Calculated properties

WC gives the (111) surface of Mn$_{3}$Ge (manganese germanide) in Pm-3m (d$_{slab}$ = 6.2 Å) a workfunction of 4.5 eV.